(2×1)-reconstructed Si(100) carrying one I on every dimer atom, etch step (*Si)2(*SiI)SiI + I(g) → (*Si)2SiI2 + *SiI• (I• breaking the Si-Si dimer bond), 1.18 nm² cell
functional: HSE06-D3(BJ)//r2SCAN+rVV10
remark: this method missed its lab check on barriers; a higher saddle may lie on the way; includes the strain of a crowded layer; semilocal DFT tends to lower or remove radicals' barriers; the saddle may be that of another motion; without the halogen atom's spin-orbit coupling
transition-state energy vs. reactants at infinite separation: 0.71 eV

gas-phase dissociative electron attachment e⁻ + RuCp(allyl) → Ru(allyl)⁻ + Cp
functional: PBE0-D3(BJ)//ωB97X-D3(BJ)
remark: not checked against measurements; a ground state's spin is unsure; lacks the spin-orbit correction
thermochemical threshold Eth(0 K): 3.91 eV

N_O in amorphous In-Ga-Zn-O (In:Ga:Zn = 10:1:1), at an O site originally bonded to Zn at 1.97 Å, In at 2.13 Å, Ga at 2.15 Å, In at 2.21 Å
functional: HSE06 (relaxed in HSE06)
remark: a learned potential made the glass; not checked against measurements, and a related check on crystals missed; one site in one model
energy of the oxygen vacancy filling reaction with half a molecule of N₂ (defect charge +2 unfilled and -1 filled, Fermi level at the conduction band minimum, negative if favoured): 2.09 eV

monoclinic HfO₂(001) film on an amorphous SiO₂ substrate, Si atom (bonded to 3 O at 1.68 to 1.73 Å and 1 Hf at 3.00 Å; 1.4 Å from the defect's centre; 0.6 Å into the amorphous SiO2 from the interface) at an O vacancy (charge 0; 0.2 Å into the monoclinic HfO2 from the interface) in a stack
functional: HSE06 ΔSCF
remark: atoms' shifts narrowly missed their lab check; one small model of the interface; the frozen core made Si's shifts 12% too large in test molecules
change in the same atom's Si 2p binding energy on introducing the defect: -1.40 eV

process e⁻ + TiCl(OH) → TiCl + OH⁻ (dissociative attachment, gas phase)
functional: ωB97M-V//ωB97X-D3(BJ)
remark: not checked against measurements
thermochemical threshold Eth(0 K): 3.53 eV

fluorine substituting for oxygen in amorphous InGaZnO₄, at an O site originally bonded to Ga at 1.82 Å, In at 2.10 Å, In at 2.11 Å
functional: HISS
remark: a learned potential made the glass; not checked against measurements; one site in one model
energy of the oxygen vacancy filling reaction with half a molecule of F₂ (defect charge 0 unfilled and +1 filled, Fermi level at the conduction band minimum, negative if favoured): -4.71 eV
energy of the oxygen vacancy filling reaction with half a molecule of F₂ (defect charge +2 unfilled and +1 filled, Fermi level at the conduction band minimum, negative if favoured): -5.74 eV

one He atom on free-standing graphene with a six-atom hole (one ring)
functional: transition-state theory on RPBE-D3(0) on r2SCAN+rVV10 geometries
remark: not checked against measurements; rough, by a factor of ten or more; no tunnelling
base-10 logarithm of the membrane-crossing rate per opening in s⁻¹ from the gas phase at 1 bar and 25 °C: 5.5
base-10 logarithm of the membrane-crossing rate per opening in s⁻¹ from the gas phase at 1 bar and 400 °C: 6.8

Si(001) with an overlayer of SiO₂, Si atom (bonded to 4 Si at 2.35 to 2.36 Å; 8.8 Å into the Si from the interface) in a stack
functional: DFT-HSE06
remark: one small model of the interface
ground-state IAO charge of Si: 0.00 e